Simulation summary

EuMn2O3 (P-3m1, trigonal) by r2SCAN+U → reflectance trough wavelength 620 nm, reflectance at the dip 12 %
Rh6CuZn5 (Immm) by r2SCAN → reflectance trough wavelength 600 nm, reflectance at the dip 47 %
ZrVS4 (C2/m) by r2SCAN+rVV10 → reflectance trough wavelength 420 nm, reflectance at the dip 29 %
HfZrNiP (P21/m) by r2SCAN → reflectance trough wavelength 510 nm, reflectance at the dip 40 %
CaMg2Pt (Cmcm, orthorhombic) by r2SCAN → reflectance trough wavelength 410 nm, reflectance at the dip 44 %
MoSnW (I4/mmm, tetragonal) by r2SCAN → reflectance trough wavelength 420 nm, reflectance at the dip 56 %
GaMnPtV (F-43m, cubic) by r2SCAN → reflectance trough wavelength 420 nm, reflectance at the dip 42 %
Ba2In2Sr (C2/m, monoclinic) by r2SCAN → reflectance trough wavelength 460 nm, reflectance at the dip 43 %
PaTcH5 (Immm) by r2SCAN → reflectance trough wavelength 510 nm, reflectance at the dip 43 %
GaRh2Ti (Fm-3m, cubic) by r2SCAN → reflectance trough wavelength 490 nm, reflectance at the dip 41 %
V3CrMn2 (P4/mmm) by r2SCAN → reflectance trough wavelength 670 nm, reflectance at the dip 48 %
STeTi (P2_1/m, monoclinic) by r2SCAN+rVV10 → reflectance trough wavelength 420 nm, reflectance at the dip 30 %
HfZrNi4 (F-43m) by r2SCAN → reflectance trough wavelength 450 nm, reflectance at the dip 51 %
Sc13Ni6In (R-3m) by r2SCAN → reflectance trough wavelength 420 nm, reflectance at the dip 46 %
Pt9Sn2Y (P4/mmm, tetragonal) by r2SCAN → reflectance trough wavelength 700 nm, reflectance at the dip 53 %
CoIrP (F-43m, cubic) by r2SCAN → reflectance trough wavelength 460 nm, reflectance at the dip 41 %
ZrRuRhZn (Pmmm) by r2SCAN → reflectance trough wavelength 720 nm, reflectance at the dip 43 %
Cu3Ga4Y (P4/mmm, tetragonal) by r2SCAN → reflectance trough wavelength 560 nm, reflectance at the dip 56 %
ordered BaMg1.5Zn0.5 (R-3m, rhombohedral) by r2SCAN → reflectance trough wavelength 440 nm, reflectance at the dip 49 %
AgCu3Mg4 (P4/mmm, tetragonal) by r2SCAN → reflectance trough wavelength 690 nm, reflectance at the dip 70 %
plutonium diselenide (P4/nmm, tetragonal) by r2SCAN → reflectance trough wavelength 470 nm, reflectance at the dip 22 %
CsBa2SnS4 (Cmcm) by r2SCAN+rVV10 → reflectance trough wavelength 650 nm, reflectance at the dip 11 %
AsSnTi (P4/nmm, tetragonal) by r2SCAN → reflectance trough wavelength 570 nm, reflectance at the dip 49 %
Ca3Ge4Pt2 (C2/m, monoclinic) by r2SCAN → reflectance trough wavelength 490 nm, reflectance at the dip 44 %